* Hf2TiInB (space group P4/mmm): r²SCAN electrons per atom (filled shells, Hf 5d) 3.0, band centre from the Fermi level (filled shells, Hf 5d) -2.36 eV, electrons per atom (filled shells, Ti 3d) 2.7, band centre from the Fermi level (filled shells, Ti 3d) -1.69 eV, electrons per atom (filled shells, In 5s) 1.1, band centre from the Fermi level (filled shells, In 5s) -6.24 eV
* ordered Zr0.5Ti0.5O2 (space group I4_1/a): r²SCAN (remark: elastically unstable) density 5.23 g/cm³ [experiment: Zr0.5Ti0.5O2 (orthorhombic, Pbcn): density = 5.06 g/cm³]
* Ti3RuSe6 (space group R-3): r²SCAN electrons per atom (filled shells, Ti 3d) 2.8, band centre from the Fermi level (filled shells, Ti 3d) -2.84 eV, electrons per atom (filled shells, Ru 4d) 7.2, band centre from the Fermi level (filled shells, Ru 4d) -2.53 eV, electrons per atom (filled shells, Se 4p) 4.5, band centre from the Fermi level (filled shells, Se 4p) -3.93 eV
* Cs2SiP2 (space group Ibam): HSE06 theoretical band gap 2.04 eV
* CoRhPt2 intermetallic (space group Cmmm): r²SCAN resistivity times mean free path along worst axis 6.88 ×10⁻¹⁶ Ω m², spin polarisation of current 13 %
* Ni4Al intermetallic (space group Imma): r²SCAN magnetic moment 0.26 μB/atom
* BaGaBi3 (space group Pmn21): r²SCAN+rVV10 permittivity at 633 nm (ε1) -0.12, permittivity at 633 nm (ε2) 15
* C12H20N2OSi (space group P21): r²SCAN + SOC valence spin splitting 0.00 meV, conduction spin splitting 0.00 meV
* BaNi5Si3 (space group Cmcm): r²SCAN permittivity at 633 nm (ε1) -5.1, permittivity at 633 nm (ε2) 18
* La4AsNSe2 (space group P2/m): r²SCAN+rVV10 mean interband ε2 from 800 to 2500 nm 10
* CaY2Ga9 (space group P4/mmm): r²SCAN interband ε2 (0.5 eV) 35, interband ε2 (0.75 eV) 30, interband ε2 (1 eV) 43, interband ε2 (1.25 eV) 52, interband ε2 (1.5 eV) 44, interband ε2 (2 eV) 30
* PmAsO4 (space group I4_1/amd): r²SCAN nearest neighbours (As–O) 1.69 Å, nearest neighbours (Pm–O) 2.39 Å
* Ta12Sn3As (tantalum tin arsenide) (space group Pmmm): r²SCAN absorption of a small sphere in water (400 to 700 nm) 11 μm²/μm³, absorption of a small sphere in water (700 to 1350 nm) 4.2 μm²/μm³
* Am(IO3)3 (space group P2_1/c): r²SCAN shear modulus 18.0 GPa, Young's modulus 44.9 GPa, Poisson ratio 0.25, density 6.11 g/cm³, hydrostatic bulk modulus 28.1 GPa, universal anisotropy index 0.96
* MgCdNp2O8 (magnesium cadmium neptunium oxide) (space group Cmmm), neptunium-237 Mössbauer spectra: r²SCAN isomer shift against NpAl2 (Np) -56 mm/s
* Ag2ZnGa (space group Fm-3m): r²SCAN states at the Fermi level 0.19 per eV per atom
* C11H15N3O6 (space group P-1): r²SCAN+rVV10 electron mass (at 8° from [1−10]) 16 m_e
* manganese selenate (space group Cmcm): GW (G0W0@r²SCAN) theoretical least direct gap 4.36 eV, theoretical band gap with spin-orbit coupling 4.10 eV, quasiparticle weight at valence top 0.73, quasiparticle weight at conduction bottom 0.81
* ErCd3 (space group Cmcm): r²SCAN reflectance (450 nm) 54 %, reflectance (550 nm) 59 %, reflectance (633 nm) 61 %, reflectance (650 nm) 62 %
* chromium niobate (space group Pbcn): r²SCAN+U electron mass (along c) 1.2 m_e, electron mass (along a) 1.2 m_e, electron mass (along b) 1.6 m_e
* Pb2EuAtF5 (space group P4/nmm): r²SCAN electrons per atom (filled shells, Eu 4f) 6.8, band centre from the Fermi level (filled shells, Eu 4f) -0.10 eV, electrons per atom (filled shells, At 6p) 5.3, band centre from the Fermi level (filled shells, At 6p) -4.07 eV, electrons per atom (filled shells, F 2p) 5.6, band centre from the Fermi level (filled shells, F 2p) -7.19 eV
* Ba2NiPt4Sn3 intermetallic (space group P-4m2): r²SCAN states at the Fermi level 0.54 per eV per atom
* CaSn2O2(PO4)2 (space group Fddd): r²SCAN electrons per atom (filled shells, O 2p) 5.1, band centre from the valence band top (filled shells, O 2p) -3.12 eV
* CH6GeI3N3 (space group P2_1/c): r²SCAN+rVV10 mean Bader basin volume (Ge) 19.8 Å³, mean Bader basin volume (C) 4.5 Å³, mean Bader basin volume (N) 17.6 Å³, mean Bader basin volume (H) 3.5 Å³, mean Bader basin volume (I) 50.3 Å³
* Ca2SnS4 (space group Cmmm): r²SCAN + SOC valence spin splitting 0.00 meV, valence spin splitting coefficient α 0.00 eV Å, conduction spin splitting 0.00 meV, conduction spin splitting coefficient α 0.00 eV Å
* PtZn2 (space group Cmcm): r²SCAN volume 14.1 Å³/atom
* Ba2Mg2Zn (space group C2/c): r²SCAN mean Bader charge (Ba) 0.95 e, mean Bader charge (Mg) 0.16 e, mean Bader charge (Zn) -2.22 e
* LaFe5Al7 intermetallic (space group Imm2): r²SCAN states at the Fermi level 0.51 per eV per atom
* BiZnVO5 (bismuth zinc vanadium oxide) (space group P2_1/c): r²SCAN electron mass (along b) 3.2 m_e, electron mass (at 16° from c) 5.3 m_e, electron mass (at 16° from the normal to the bc plane) 19 m_e
* CaYPd2 intermetallic (space group P4/mmm): r²SCAN unscreened plasma energy of free electrons 5.48 eV, least unscreened plasma energy over polarisations 5.41 eV, lowest plasmon 10.02 eV, plasmonic quality −ε1/ε2 at 633 nm 1.1, sunlight absorbed by an opaque piece 36 %, daylight through a 10 nm film 48 %
* Hf3NiAu2Zn3 (space group P-62m): r²SCAN quadrupole coupling size (Ni) 1.71 MHz, highest NQR line (Ni) 0.853 MHz, field gradient Vzz (Zn) 1.42 ×10²¹ V/m², field gradient's asymmetry (Zn) 0.97, quadrupole coupling size (Zn) 4.19 MHz, highest NQR line (Zn) 1.11 MHz
* ordered Ba0.5Ca0.5Te (space group I4_1/amd): r²SCAN+rVV10 electron effective mass 0.40 m_e